Simulation summary

Formula  Symmetry  Method  Mean atomic volume [Å^3/atom]
YNi2GeAs  Fmm2  PET-OMat-S (machine-learned potential)  16.1
YSc2In2N5  C2/m  LDA  12.0